Simulation summary

Ti3TaCo8 in P-4m2, Mo substituting for Ti (next to 12 Co, 2 Ta and 2 Ti), 1 in 6 / r2SCAN meta-GGA (remark: doubtful) / density of states within about 0.4 eV of the Fermi level 1.067 states/eV per atom / spin polarisation near the Fermi level -19.74 % / net spin moment of the cell 20.8 μB / largest spin moment on one atom 1.575 μB
LaNi2O4 in C2/c, Mg dopant on a La site (Mg_La), 1-in-4 replacement / N12 (remark: doubtful: it includes the strain energy of another functional's geometry) / substitution energy 4.29 eV
silver trifluoride (AgF3) in Pnma, (001) surface plane, d_slab = 8.4 Å / SOGGA / work function 8.53 eV
barium trisulfide (BaS3) in Aea2, (010) surface plane, d_slab = 8.6 Å / PBEsol+D3 / ionization potential 4.46 eV
W7Cr6 in R-3m / DFT-LDA / density of states within about 0.4 eV of the Fermi level 1.036 states/eV per atom
HgInPSe(11-20) surface in R3m, d_slab = 12.6 Å / DFT (PBEsol) / electron affinity 4.62 eV
Sr3ScCrO6 in R-3c / PBEsol+DMFT (remark: not the ground state) / largest lasting moment of a d shell in the paramagnet 2.879 μB / largest instantaneous moment of a d shell 3.035 μB
BaO8Cl2 in Fddd, neutral H interstitial defect (H_i), 44-atom simulation cell / r2SCAN meta-GGA / net spin moment of the cell 1 μB / largest spin moment on one atom 0.247 μB
Hf2TaSi2 in P4/mbm, (100) surface, 10.2 Å film / rMS-RPBEl (remark: doubtful: it includes the strain energy of another functional's geometry) / surface energy 2.67 J/m²
MoP in P3m1, Fe substituting for Mo, 1 in 18 / DFT-LDA / density of states within about 0.4 eV of the Fermi level 0.428 states/eV per atom / spin polarisation near the Fermi level -1.17 % / net spin moment of the cell 1.392 μB / largest spin moment on one atom 1.438 μB
AgBiCr2O8 in I-4, W dopant on a Cr site (W_Cr) (site 1 of 2), 1-in-8 replacement / DFT (PBEsol) / substitution energy -1.53 eV
2H-tantalum diselenide / HSE06+D3(BJ) / density of states within about 0.4 eV of the Fermi level 0.544 states/eV per atom
dicobalt germanide (Co2Ge) in P4/nmm, (001) surface plane, d_slab = 11.7 Å / r2SCAN+rVV10 / net magnetic moment 0.88 μB per atom
Co4NiCu2(11-20) surface in R-3m, d_slab = 3.7 Å / DFT (PBEsol) / net magnetic moment 1.10 μB per atom
TaNbWRu(110) surface in F-43m, d_slab = 6.7 Å / r2SCAN meta-GGA (remark: doubtful) / density of states within about 0.2 eV of the Fermi level 0.906 states/eV per atom
MgCd2Zn2Se5(11-20) surface in R3m, d_slab = 4.1 Å / optPBE-vdW / calculated band gap 2.15 eV
LaPdGe2Si in I4mm, (100) surface, 8.9 Å film / HSE12s / work function 3.75 eV
Ti2Ir6B in P4/mmm, Ru dopant on an Ir site (Ru_Ir) (13-fold site), 1-in-24 replacement / HISS / density of states within about 0.4 eV of the Fermi level 0.236 states/eV per atom
Au10Zn2Bi in P-1, Ga substituting for Zn (site 1 of 2), 1 in 4 / DFT (PBEsol) / density of states within about 0.4 eV of the Fermi level 0.342 states/eV per atom
HfZrSnS2Se4 in Cm / rev-vdW-DF2 / formation energy -1.10 eV per atom
VAl12 in Im-3, Ge dopant on an Al site (Ge_Al), 1-in-24 replacement / r2SCAN-L (remark: doubtful: it includes the strain energy of another functional's geometry) / substitution energy 0.21 eV
CdZn3S2Te2(11-20) surface in P3m1, d_slab = 6.2 Å / DFT-LDA / ionization potential 5.82 eV
YZn2Ga in P63/mmc / PET-OMat-S (machine-learned potential) / elastic constant C44 38.38 GPa / Poisson's ratio (Hill average) 0.333 / longitudinal speed of sound in a polycrystal 4.003 km/s / transverse speed of sound in a polycrystal 2.003 km/s / elastic Debye temperature 250.4 K
CaZn4Ge3 in P4/mmm, Si dopant on a Ge site (Si_Ge) (8-fold site), 1-in-12 replacement / r2SCAN meta-GGA / density of states within about 0.4 eV of the Fermi level 0.174 states/eV per atom
Ag4Cu3 in I4mm / DFT-LDA / density of states within about 0.2 eV of the Fermi level 0.276 states/eV per atom
RhSn4 in I41/acd, (110) surface, 8.9 Å film / PET-OMAD-S (machine-learned potential) / surface energy 0.78 J/m²
scandium niobate (ScNbO4) in C2/c, (010) surface plane, d_slab = 10.5 Å / WC (remark: doubtful: the cells may differ in a second way, such as a distortion that only some of them made, so their differences needn't come from the stated change) / electron affinity 3.04 eV
Sc4GeTe4 in C2/m, (110) surface, 15.1 Å film / DFT-LDA (remark: doubtful: the gap is so narrow that the bands may be crossed or inverted) / calculated smallest direct gap 0.217 eV
SrCa4S5(100) surface in C2/m, d_slab = 17.5 Å / DFT-LDA (remark: doubtful: it includes the strain energy of another functional's geometry) / surface energy 1.32 J/m²
Mg9Si5 in P63/m, Sn substituting for Mg (4-fold site), 1 in 18 / DFT-LDA / density of states within about 0.4 eV of the Fermi level 0.223 states/eV per atom
SiS in Cmc21, sheet, 4 layers / r2SCAN meta-GGA (remark: doubtful: the cells may differ in a second way, such as a distortion that only some of them made, so their differences needn't come from the stated change) / electron affinity 4.69 eV
Mg14YSn in Amm2, neutral C interstitial, 32-atom cell, from the pure elements / optB88-vdW (remark: doubtful: it includes the strain energy of another functional's geometry) / formation energy 0.08 eV